DFT results

* Ho5BTe4 (I4): r²SCAN (remark: 4f moments left out) net moment 0.00 μB/atom
* MgTaOsIr (F-43m): r²SCAN net moment 0.00 μB/atom
* platinum monosulfide (R-3m, #166): r²SCAN+rVV10 net moment 0.00 μB/atom
* Mo3Rh4 (Immm, #71): r²SCAN net moment 0.00 μB/atom
* OsVTe3 (P2_1/m, #11): r²SCAN+rVV10 net moment 0.00 μB/atom
* TaPt3 (P6_3/mmc, #194): r²SCAN net moment 0.00 μB/atom
* Ge2TeSe (R3m, #160): r²SCAN+rVV10 net moment 0.00 μB/atom
* PbNb12Se16 (P-1, #2): r²SCAN+rVV10 net moment 0.00 μB/atom